Formula  Case  Theory  Remark  ΔE$_{seg}$(Dy) relative to the middle of the film, < 0 if favorable [eV per Dy]
T-phase (P42/nmc) ZrO$_{2}$ (101) film with 6 layers of metal ions and vacuum on both sides  indexed on a 3.6 × 3.6 × 5.2 Å cell, bare, doped with 2 Dy for Zr and 1 O vacancy per 45 Å² cell, dopants in the outermost cation layer  one-shot HSE06 on r2SCAN+rVV10 orbitals and geometries  the same calculation in r2SCAN+rVV10 missed its lab check; the doped film is only metastable with the dopants in the middle  -0.504